BaVO3Cl (100) (Pnma), Ba termination above O | r2SCAN meta-GGA | out-of-plane displacement of outer barium atoms (positive away from the slab centre) -0.34 Å
SrAl2 (Imma), (011) surface, ending in Sr over Al | r2SCAN meta-GGA | out-of-plane displacement of outer strontium atoms (positive away from the slab centre) 0.10 Å